Simulation summary

1. Al$_4$Pd$_3$IrLa$_2$ [P$\bar{4}$m2, No. 115]: r2SCAN meta-GGA reflectivity (450 nm) 47 %, reflectivity (550 nm) 61 %, reflectivity (633 nm) 58 %, reflectivity (650 nm) 58 %